Calculated properties

Li5InB4 [P2/m] by linear response in LDA => maximum Stoner factor 0.34
Th2ReTc2Al [Cmcm] by linear response in LDA => maximum Stoner factor 0.57